DFT results

We ran r²SCAN on Re2C (P63/mmc) and found that its average volume per atom is 11.5 Å3/atom.